| Crystal | Symmetry | Functional | Volume [Å³/atom] |
|---|---|---|---|
| Ag2PtBr6 | R-3 | r2SCAN+rVV10 | 26 |
| Ti2AgZn | P4mm | DFT-r2SCAN | 16 |